Mg₃Bi₂ (magnesium bismuthide) [R3̄c, no. 167], (0001) surface plane, 17.2 Å thick film; LAK; E_vac − E_VBM: 5.02 eV
(110)-oriented Al₄GaPt surface [I4₁/amd, no. 141], 10.5 Å thick film; DFT-PBEsol; electronic density of states near the Fermi level (within about 0.2 eV): 0.332 states/eV per atom
TiWNb₂Si₄ [Pmm2, no. 25], Mo_W, site fraction 1/4; DFT (r2SCAN); lattice constant a: 3.246 Å; cell length b: 7.824 Å; c lattice constant: 4.838 Å; average nearest-neighbor distance at the 12-coordinate dopant site: 2.807 Å; relative change in volume per atom: 0.003 %
Ta₂Cu₃Tl₃S₈ [P1, no. 1], As_S (site 1 of 4), site fraction 1/16; hybrid DFT (HSE06); lattice constant a: 5.609 Å; cell length b: 7.601 Å; c lattice constant: 10.58 Å; average nearest-neighbor distance at the 3-coordinate dopant site: 2.455 Å; relative change in volume per atom: -0.259 %